Calculated properties

crystal	symmetry	system	method	distance between the Si-C neighbours that the load stretches most (at 33% tensile strain) [Å]
SiC	F-43m	in uniaxial strain normal to (110), lateral lattice held	r2SCAN meta-GGA	2.344